When the reaction Ru(acac)2(CO)2* + O* → Ru(acac)2(CO)* + CO2* on Ru(0001) precovered with 5.0 O per nm² (1.59 nm² cell, acac: acetylacetonate) is calculated with rev-vdW-DF2 (remark: this method missed its lab check on clean surfaces' barriers; the barrier may be too low, as DFT didn't follow the whole path; DFT didn't follow the whole path), the activation barrier from the separately adsorbed reactants is 1.57 eV.

We ran RPBE//rev-vdW-DF2 on the reaction Ir(acac)(CO)2* + H* → Ir(CO)2* + Hacac* on Ir(100) (Hacac: acetylacetone (enol), acac: acetylacetonate) (remark: the saddle is only one stage's, and another may be higher; DFT didn't follow the whole path) and found that its activation barrier from the separately adsorbed reactants is 0.80 eV.

We ran rev-vdW-DF2 on the reaction Rh(EtCp)(chd)* + H* → Rh(chd)* + EtCpH* on Rh(211) precovered with 11.2 H per nm² (1.78 nm² cell, EtCpH: 1-ethylcyclopentadiene, chd: 1,3-cyclohexadiene) (remark: this method missed its lab check on clean surfaces' barriers; an earlier saddle may be higher) and found that its activation barrier from the separately adsorbed reactants is 0.76 eV.

When the reaction Mo(N(CH3)2)4* + H* → Mo(N(CH3)2)3* + HN(CH3)2* on Mo/Si-terminated tetragonal MoSi2(110) is calculated with rev-vdW-DF2 (remark: this method missed its lab check; the saddle is only one stage's, and another may be higher; DFT didn't follow the whole path), the activation barrier from the separately adsorbed reactants is 1.29 eV.

When the reaction H2O2* + O* → OOH* + OH* on Mo(110) precovered with 10.7 O per nm² (supercell area of 1.12 nm²) is calculated with RPBE//rev-vdW-DF2 (remark: an adsorbed state may be short-lived; the layer has a lower arrangement that the search missed; the layer rearranges into a higher form than its reference, and a lower one may exist; only an estimate, as no saddle converged), the activation barrier from the separately adsorbed reactants is 0.85 eV.

We ran RPBE//rev-vdW-DF2 on Zn(C2H5)2F(a) + WOF3(a) → WO(C2H5)F3(a) + Zn(C2H5)F(a) on a W(110) surface (remark: an adsorbate has partly split; the path's real top is probably higher; only an estimate, as no saddle converged) and found that its activation barrier from the separately adsorbed reactants is 1.07 eV.

We ran r2SCAN+rVV10//rev-vdW-DF2 on the reaction Al(N(CH3)2)3* + ZrCpCl3* → Al(N(CH3)2)3Cl* + ZrCpCl2* on Al-terminated D023-ZrAl3(110) (remark: the same calculation in rev-vdW-DF2 missed its lab check) and found that its activation barrier from the separately adsorbed reactants is 1.21 eV.

We ran rev-vdW-DF2 on the reaction Pt(MeCp)(CH3)3* + O* → Pt(cyclo[C(CH2)CHCHCHCH])(CH3)3* + OH* on Pt(111) (remark: this method missed its lab check) and found that its activation barrier from the separately adsorbed reactants is 0.75 eV.

When the reaction Co(acac)2* + H* → Co(acac)* + Hacac* on Si-terminated CoSi2(111) precovered with 8.1 H per nm² (1.49 nm² cell, Hacac: acetylacetone (enol), acac: acetylacetonate) is calculated with RPBE//rev-vdW-DF2 (remark: the layer has a lower arrangement that the search missed; the barrier may be too high, as the path starts above the reactants' lowest state; DFT didn't follow the whole path), the activation barrier from the separately adsorbed reactants is 1.01 eV.

When the reaction Ni(CH3CH(CH2)CH3)(tmeda)Cl* + H* → Ni(tmeda)Cl* + CH3CH(CH3)CH3* on Al-terminated NiAl(100) (tmeda: tetramethylethylenediamine) is calculated with rev-vdW-DF2 (remark: this method missed its lab check; a lower path, on which other bonds change too, may exist; the barrier may be far too high, as the path may not begin at the reactant's lowest pose; only an estimate, as no saddle converged), the activation barrier from the separately adsorbed reactants is 1.65 eV.

When the reaction Al(CH3)2* + Ti(CH3)Cl3* → Al(CH3)2Cl* + Ti(CH3)Cl2* on Al-terminated Al3Ti(110) is calculated with optB88-vdW//rev-vdW-DF2 (remark: the same calculation in rev-vdW-DF2 missed its lab check; further bonds break past the saddle; the top lies below the separated reactants or products), the activation barrier from the separately adsorbed reactants is 0.44 eV.

When c-[CCH(O)CHCHCH]* + O* → c-[C(O)CCHCHCH]* + OH* on Cu(111) is calculated with optB88-vdW//rev-vdW-DF2 (remark: the same calculation in rev-vdW-DF2 missed its lab check), the activation barrier from the separately adsorbed reactants is 0.62 eV.

When the reaction of adsorbed H2O with adsorbed iodine to form adsorbed HI and adsorbed OH on Al/Cu-terminated θ-CuAl2(101) is calculated with rev-vdW-DF2 (remark: this method missed its lab check), the activation barrier from the separately adsorbed reactants is 0.83 eV.

When the reaction HfCpNCl* + H* → HfCpN* + HCl* on Hf/N-terminated HfN(100) is calculated with RPBE//rev-vdW-DF2 (remark: only an estimate, as no saddle converged; a reactant or product has no intact minimum), the activation barrier from the separately adsorbed reactants is 3.60 eV.

When the reaction HfCpCl3* + SiCl3* → HfCpCl2* + SiCl4* on Si-terminated HfSi(210) (axes b < c < a) is calculated with optB88-vdW//rev-vdW-DF2 (remark: the same calculation in rev-vdW-DF2 missed its lab check; the top lies below the separated reactants or products), the activation barrier from the separately adsorbed reactants is 1.38 eV.

When the reaction Ru(EtCp)2* + H* → Ru(EtCp)* + EtCpH* on Al-terminated RuAl(100) precovered with 13.6 H per nm² (1.61 nm² cell, EtCpH: 1-ethylcyclopentadiene) is calculated with rev-vdW-DF2 (remark: this method missed its lab check on clean surfaces' barriers; only an estimate, as no saddle converged), the activation barrier from the separately adsorbed reactants is 1.69 eV.

When the reaction TiCl2* + H* → TiCl* + HCl* on Si/Ti-terminated Ti5Si3(0001) is calculated with RPBE//rev-vdW-DF2 (remark: the program warned about an electronic state; the path's real top is probably higher; probably too high; only an estimate, as no saddle converged), the activation barrier from the separately adsorbed reactants is 3.04 eV.

When the reaction TiCpCl3* + H* → TiCl3* + CpH* on Si/Ti-terminated C54-TiSi2(131) (axes a < b < c) is calculated with RPBE//rev-vdW-DF2 (remark: the saddle is only one stage's, and another may be higher; DFT didn't follow the whole path), the activation barrier from the separately adsorbed reactants is 1.91 eV.